Simulation summary

When rhombohedral Al2Co4NiCr (space group R-3m) is calculated with DFT-r2SCAN, the volume is 11.2 Å³/atom. When NpRh2Ge2 (space group I4/mmm) (+4.5% uniaxial strain along [001], other dimensions held) is calculated with PBEsol+SOC, the density of states within about 0.2 eV of the Fermi level is 1.498 states/eV per atom, the largest spin moment on one atom is 3.393 μB and the largest orbital moment on one atom, in size is 3.339 μB. When monoclinic Cu3Ag5 (space group P2/m) ((001) in-plane biaxial strain of -0.8%) is calculated with HISS, the density of states within about 0.2 eV of the Fermi level is 0.219 states/eV per atom. We ran MACE-MPA-0 (machine-learned potential) on cubic MoMgF6 (space group Fm-3m) and found that its shear modulus (Hill average) is 28.90 GPa, its Young's modulus (Hill average) is 75.91 GPa, its elastic constant C11 is 155.7 GPa, its elastic constant C12 is 23.74 GPa, its elastic constant C44 is 15.38 GPa and its Poisson's ratio (Hill average) is 0.313. When RbLiIrF6 (space group P312) is calculated with SevenNet-0 (machine-learned potential), the elastic constant C44 is 10.86 GPa, the Poisson's ratio (Hill average) is 0.332, the longitudinal speed of sound in a polycrystal is 3.045 km/s, the transverse speed of sound in a polycrystal is 1.526 km/s and the elastic Debye temperature is 197.6 K. When L12 Pd3V (uniaxial [001] strain of +4.5%) is calculated with BEEF-vdW, the magnetic moment is 0.35 μB/atom. When La3AsS3 (space group P21/m) is calculated with PET-MAD-S 1.6 (machine-learned potential), the volume is 29.0 Å³/atom. When monoclinic HgLi2SiS3Se (space group Cm) is calculated with DFT-r2SCAN, the electron effective mass is 0.24 m_e. When cubic PbSnV6 (space group Pm-3) is calculated with DFT-r2SCAN (remark: doubtful), the Poisson's ratio (Hill average) is 0.436. When trigonal NbTa5C3 (space group P31m) is calculated with PET-OMAD-S (machine-learned potential), the volume is 13.6 Å³/atom. When CFN (space group I4mm) is calculated with HSE06+BSE, the binding energy of the lowest direct exciton is 4.177 eV, the energy of the lowest bright exciton is 4.431 eV and the refractive index at 589 nm with excitons is 1.510. We ran DFT-r2SCAN on tetragonal Ir3ZrY2 (space group P4/mmm) ((001) in-plane biaxial strain of +2%) and found that its strain normal to the (001) plane is -1.804 %.